Simulation summary

| compound | symmetry | functional | E_form [eV atom⁻¹] |
|---|---|---|---|
| Mo2AlB2 | I-4m2 | r2SCAN | -0.48 |
| Pb2Hf2Ge11O30 | C2/m | r²SCAN+rVV10 | -2.02 |
| Co3Ir2Ga4Al2 | P-3m1 | PBEsol | -0.46 |
| Mg3Ti2H | Cmcm | r2SCAN | -0.05 |